Simulation summary

[GGA-PBEsol] SrPbF4 [P4/mmm], on the lattice of SrCaF4: mean distance to the nearest neighbour = 2.410 Å, mean distance from the Pb site to its 8 nearest neighbours = 2.447 Å
[r²SCAN] GaZn2CuSe4 [R3m], (0001) plane strained biaxially by +2%, remaining dimensions unchanged: mean distance to the nearest neighbour = 2.427 Å, shortest distance from Se to its first shell of neighbours = 2.389 Å, longest distance from Se to its first shell of neighbours = 2.743 Å
[GGA-PBE] InAsS4, sheet, +4% biaxial strain in its plane: mean distance to the nearest neighbour = 2.482 Å, height between the outermost atoms = 2.837 Å, shortest distance from As to its first shell of neighbours = 2.413 Å, longest distance from As to its first shell of neighbours = 2.508 Å
[GGA-PBEsol] delta′-NbN, (0001) plane strained biaxially by +1%, remaining dimensions unchanged: mean distance to the nearest neighbour = 2.206 Å, shortest distance from Nb to its first shell of neighbours = 2.206 Å, longest distance from Nb to its first shell of neighbours = 2.206 Å
[GGA-PBEsol] matlockite-type NdOCl, ε = +1.5% along [100], all other strain components zero: mean distance to the nearest neighbour = 2.555 Å, shortest distance from Cl to its first shell of neighbours = 3.075 Å, longest distance from Cl to its first shell of neighbours = 4.016 Å
[GGA-PBEsol] VFeBr6, sheet, +0.8% biaxial strain in its plane (remark: not the ground state): mean distance to the nearest neighbour = 2.494 Å, height between the outermost atoms = 2.863 Å, shortest distance from Br to its first shell of neighbours = 2.489 Å, longest distance from Br to its first shell of neighbours = 2.534 Å
[GGA-PBEsol] TlNaI2 [P4/mmm], on the lattice of TlInI2: mean distance to the nearest neighbour = 3.541 Å, mean distance from the Na site to its 8 nearest neighbours = 3.520 Å
[LDA] Ni2PdPtGe4 [Pm], +3% shear, axes [100] and [010]: mean distance to the nearest neighbour = 2.363 Å, shortest distance from Ge to its first shell of neighbours = 2.304 Å, longest distance from Ge to its first shell of neighbours = 2.799 Å
[r²SCAN] NiPtFe2 [Pmmm], constrained to the Ru2PtNi lattice: mean distance to the nearest neighbour = 2.562 Å, mean distance from the Fe site to its 12 nearest neighbours = 2.662 Å
[GGA-PBEsol] GaIn2PAs2 [P-4m2], (001) plane strained biaxially by +2%, remaining dimensions unchanged: mean distance to the nearest neighbour = 2.549 Å, shortest distance from Ga to its first shell of neighbours = 2.462 Å, longest distance from Ga to its first shell of neighbours = 2.513 Å
[GGA-PBE] Nb2TiCN2 [I4mm], +6.75% shear, axes [001] and [100]: mean distance to the nearest neighbour = 2.152 Å, shortest distance from C to its first shell of neighbours = 2.073 Å, longest distance from C to its first shell of neighbours = 2.201 Å
[r²SCAN] ordered Ta0.4Nb0.6C [Immm], constrained to the Ta2Nb3N5 lattice: mean distance to the nearest neighbour = 2.180 Å, mean distance from the C site to its 6 nearest neighbours = 2.208 Å